{"formula": "reaction Cu(P(CH3)3)(Cp)* → Cu(cyclo[CCHCHCHCH])(P(CH3)3)* + H* on Al-terminated θ-CuAl2(001) precovered with 6.0 C2H5 per nm²", "case": "1.83 nm² cell", "xc": "rev-vdW-DF2", "remark": "this method missed its lab check on clean surfaces' barriers; the surface itself rearranges; it may split as it lands; the barrier may be too high, as the path starts above the reactants' lowest state; the layer rearranges into a higher form than its reference, and a lower one may exist; the search may have missed a lower arrangement of the layer", "E_a from the adsorbed reactant [eV]": 2.99}